{"compound": "post-reaction adduct of Pt(acetylacetonate)2 + BCl3 → Pt(acetylacetonate)Cl + BCl2OC(CH3)(CHC(CH3)(O)) in the gas phase", "system": "singlet; acac: acetylacetonate", "method": "PW6B95-D3(BJ)//ωB97X-D3(BJ)", "remark": "not checked against measurements", "relative enthalpy at 298 K (vs. separated reactants) [kJ mol⁻¹]": -135.5}
{"compound": "fluorinated bixbyite Y2O3(111) at a bridging F coverage of 3.1 nm⁻²", "system": "etch step *YF + HF(g) → *YF-F + H (on 1 O), where F is shared with Y and Y (HF splitting its H-F bond), at a site with one Y that starts bonded to O at 2.21, O at 2.27, O at 2.30, O at 2.32, O at 2.34 and F at 2.40 Å, 1.94 nm² cell", "method": "r2SCAN+rVV10", "remark": "not checked against measurements", "E(product) − E(separated reactants) [eV]": -1.73}
{"compound": "the gas-phase abstraction Rh(MeCp)(chd) + H → Rh(cyclo[CH2CHCHCHCHCH])(MeCp) + H2", "system": "chd: 1,3-cyclohexadiene", "method": "ωB97M-V//ωB97X-D3(BJ)", "remark": "this method missed its lab check on activation energies", "enthalpy barrier at 298 K with respect to the free reactants on the doublet potential energy surface [kJ mol⁻¹]": 11.0}
{"compound": "monoclinic ordered Ga0.125Al0.875N", "space_group": "Cm", "system": "Gd(Ga), an ordered alloy, with the pure elements as reservoirs", "method": "rev-vdW-DF2 with HSE06 band edges", "remark": "not converged with the cell's size; the guest's 4f shell is frozen; not checked against measurements", "formation energy with the Fermi level at midgap [eV]": 0.25, "most stable charge state with the Fermi level at midgap [e]": 0.00}